Simulation summary

tetragonal HfMn2Si2 in I4/mmm
functional: DFT (r2SCAN)
compression modulus: 164 GPa

hexagonal CaInSn in P63/mmc
functional: DFT (r2SCAN)
C11: 86.4 GPa
C12: 40.0 GPa
C13: 23.2 GPa
C33: 49.4 GPa
C44: 28.3 GPa

cubic Zn4InSn in F-43m
functional: DFT (r2SCAN)
unscreened free-electron (Drude) plasma energy: 10.58 eV
energy of the lowest plasmon mode: 12.23 eV
plasmonic figure of merit −ε′/ε″ at 633 nm: 3.8
total solar absorptance of an opaque surface: 7 %
visible light transmittance of a 10 nm film: 12 %
average imaginary part of the interband relative permittivity (800–2500 nm): 73

tetragonal HfNi2Si3 in I4/mmm
functional: DFT (r2SCAN)
heat of formation: -0.66 eV/atom

cubic Mo3PtCuN in P213
functional: DFT (r2SCAN)
number of 4d electrons per molybdenum atom in filled states: 5.0
occupied Mo 4d band center relative to the Fermi level: -3.17 eV
number of 5d electrons per platinum atom in filled states: 8.9
occupied Pt 5d band center relative to the Fermi level: -4.22 eV
number of 3d electrons per copper atom in filled states: 9.6
occupied Cu 3d band center relative to the Fermi level: -3.43 eV

cubic LaIn3 in Pm-3m
functional: DFT (r2SCAN)
C11: 90.4 GPa
C12: 37.3 GPa
C44: 31.5 GPa

monoclinic Ac3Tc2O10 in C2/m
functional: DFT (r2SCAN)
electron effective mass for density of states calculations: 3.1 m_e
effective conduction band density of states (300 K): 1.4e+20 cm^-3
separation between the lowest conduction band and the next one of the same spin: 0.09 eV
hole effective mass mp*: 9.3 m_e
valence-band density-of-states effective mass: 10 m_e
NV (300 K): 8.4e+20 cm^-3

cubic MgPdCuSn in F-43m
functional: DFT (r2SCAN)
compression modulus: 109 GPa